Simulation summary

[r2SCAN meta-GGA] Ti4VZn in C2/m: modulus of the zinc nuclear quadrupole coupling e²Qq/h = 8.88 MHz, highest-frequency Zn NQR line = 2.42 MHz
[r2SCAN meta-GGA] CMoTa in C2/m: modulus of the molybdenum nuclear quadrupole coupling e²Qq/h = 1.82 MHz, highest-frequency Mo NQR line = 0.524 MHz, principal EFG component V_zz at the C site = -0.21 ×10²¹ V/m², electric field gradient asymmetry η at the carbon nucleus = 0.66
[r2SCAN+rVV10] C12H11ClN4O in P-1: modulus of the chlorine nuclear quadrupole coupling e²Qq/h = 67.1 MHz, highest-frequency Cl NQR line = 33.7 MHz
[r2SCAN meta-GGA] Ni2RuY4 in C2/m: modulus of the ruthenium nuclear quadrupole coupling e²Qq/h = 88.0 MHz, highest-frequency Ru NQR line = 24.0 MHz